First-principles data

At the DFT (r2SCAN) level, Ta at an interstitial site in monoclinic hafnium oxide [P21/c] (charge +1, atom: Hf with 7 O at 2.05 to 2.32 Å and 1 Ta at 2.57 Å, 2.6 Å from the defect) shows a Bader charge of Hf (ground state) of 2.35 e and a change in the Bader charge of Hf (from the perfect crystal) of -0.30 e.